Formula & Symmetry & Functional & Calculated E_gap [eV] \\
\hline
orthorhombic MgAl2Nb4O10 & No. 58 & DFT-HSE06 & 1.9 \\
BeGaNS & R3m & DD-r2SCANH with spin-orbit coupling & 3.2 \\